DFT results

| Compound | Case | Functional | Shortest bond from adsorbate P to surface Y [Å] | Largest change in P-H bond length on adsorption [Å] |
|---|---|---|---|---|
| PH<sub>3</sub> on the clean bixbyite Y<sub>2</sub>O<sub>3</sub>(111) surface | coverage 0.52 per nm², intact | r2SCAN+rVV10 | 3.08 | -0.011 |